crystal & symmetry & system & expt. & theory & remark & result \\
\hline
BaSrMn2O6 & P63/mmc & - & - & Boltzmann equation in r²SCAN+U & without scattering by spins & ratio of maximum to minimum directional lattice thermal conductivity at 300 K from the Boltzmann transport equation with r2SCAN+U 1.03; κ$_{lat}$ along the lowest-conductivity axis (T = 300 K, BTE, r²SCAN+U) 4.64 W/(m K); κ$_l$,avg at T = 300 K from r²SCAN+U 4.69 W/(m K) \\
Ba$_3$ZnO$_4$ & Pnma & - & - & r²SCANh, of the electrons alone, at long wavelengths & - & birefringence 0.011; refractive index 2.011 \\
(2 1 1)-oriented Rb$_2$NiO$_2$ surface & I4/mmm & - & - & r²SCAN+U & - & specific surface energy 0.28 J/m^2 \\
L10 MnGa & P4/mmm & - & MnGa (L1_0, P4/mmm): saturation magnetisation = 0.78 T & r²SCAN & - & maximum on-site magnetic moment 3.45 μ_B; magnetisation μ$_{0M}$ 0.00 T; abs((N_↑ − N_↓)/(N_↑ + N_↓)) at E$_F$ 0.00 %; E(lowest non-FM order) − E(FM) -75 meV per magnetic atom \\
cubic Laves phase GdNi$_2$ & - & - & - & r²SCAN & - & average volume per atom 15.2 A^3/atom \\
SbSeS$_5$ & P1 & - & - & r²SCAN+rVV10 & - & mass per unit volume 3.03 g/cm³; decomposition energy ΔE$_d$ (compound minus competing phases) 106 meV per atom; cohesive energy E$_c$ 2.99 eV per atom \\
Y$_2$Hf$_2$O$_7$ pyrochlore & - & - & - & HSE & - & heat of formation -3.67 eV per atom \\
Er5Si3 & P63/mcm & - & - & r²SCAN & - & r2SCAN electron-phonon resistivity at 300 K in the lowest-resistivity direction, including any SOC correction 107.71 μΩ·cm \\
YCoGa3Ge & Cmcm & element: Ga & - & r²SCAN, harmonic & - & r2SCAN frequency of the lowest optical mode at Γ (negative values denote imaginary frequencies) 74 1/cm; r2SCAN frequency of the highest-lying Γ phonon before the LO-TO correction 312 1/cm; lowest r2SCAN phonon frequency at zone-boundary points q = G/2 (negative if imaginary) 44 1/cm; r2SCAN most negative phonon frequency (0 if no imaginary modes) 0 1/cm; phonon cutoff frequency from r2SCAN 312 1/cm; centre of gravity of the r²SCAN vibrational density of states 155 1/cm \\
(1 1 1)-oriented Cr$_2$B surface & I4/mcm & spin-paired calculation & Cr2B (phase not stated): work function = 2.58 eV (298 K) & r²SCAN & - & vacuum work function 4.40 eV \\
Tb$_2$CTe & P6$_3$/mmc & - & - & r²SCAN & - & κ-weighted median phonon MFP (r2SCAN, BTE, 300 K) 14.7 nm; 4-phonon to total scattering rate ratio for heat-carrying modes (phonon BTE, r2SCAN, 300 K) 12.5 % \\
SnP & I4mm & - & density = 5.68 g/cm³ (GeP type, tetragonal, high-pressure phase quenched to ambient, powder X-ray diffraction) & r²SCAN & - & mass per unit volume 5.55 g/cm³; decomposition energy ΔE$_d$ (compound minus competing phases) 41 meV per atom; cohesive energy E$_c$ 3.33 eV per atom; N(E$_F$) 0.24 per eV per atom \\
SrCoF$_6$ & R-3m & - & - & r²SCAN+U & - & maximum on-site magnetic moment 0.89 μ_B; magnetisation μ$_{0M}$ 0.00 T; E(lowest non-FM order) − E(FM) -1 meV per magnetic atom \\
α-Sm$_2$S$_3$ & Pnma & - & - & r²SCAN & - & maximum directional lattice thermal conductivity at 300 K from the Boltzmann transport equation with r2SCAN 4.03 W/(m K) \\
HfNiAg & I4mm & - & - & r²SCAN & - & computed band gap 0.00 eV \\
AsSe$_2$ & P2$_1$ & temperature: 600, bands: hse06, carriers: electrons, doping: 19 & - & strained cells' stresses (r²SCAN+rVV10) & - & longitudinal modulus used as AMSET input 33 GPa \\